Simulation summary

* ZnCaSi [P63/mmc, no. 194]: DFT-PBEsol (remark: doubtful) intrinsic resistivity at 300 K 68.1 micro-ohm cm